Within r2SCAN meta-GGA, FePt2V (space group P4/mmm, No. 123) is found to have a formation enthalpy of -0.49 eV/atom. Ce4NbO10 (space group R-3m, No. 166) was studied in r²SCAN+U, where its formation enthalpy equals -3.59 eV/atom. Cu2ZnF6 (space group Pnnm) was studied in r2SCAN meta-GGA, where its formation enthalpy equals -2.04 eV/atom. PtRh2Sr6 (space group P-31m, No. 162) was studied in r2SCAN meta-GGA, where its formation enthalpy equals -0.32 eV/atom. As4IrRh3Sr2 (space group P-4m2, No. 115) was studied in r2SCAN meta-GGA, where its formation enthalpy equals -0.80 eV/atom. MnTaV (space group Imma, No. 74) was studied in r2SCAN meta-GGA, where its formation enthalpy equals -0.17 eV/atom. Within r2SCAN meta-GGA, AlCa2Ir2Zn (space group Ibam, No. 72) is found to have a formation enthalpy of -0.56 eV/atom. Within r2SCAN meta-GGA, Co2LaZn9 (space group I4_1/amd, No. 141) is found to have a formation enthalpy of -0.20 eV/atom. GaO6Sr2Tc (space group Fm-3m, No. 225) was studied in r2SCAN meta-GGA, where its formation enthalpy equals -2.45 eV/atom. Within r2SCAN meta-GGA, F19Sr4Zn6 (space group I23, No. 197) is found to have a formation enthalpy of -3.15 eV/atom. Within r2SCAN meta-GGA, CuGaSr2 (space group P2_1/m, No. 11) is found to have a formation enthalpy of -0.26 eV/atom. Within r2SCAN meta-GGA, CuAsS2 (space group Pna21) is found to have a formation enthalpy of -0.17 eV/atom.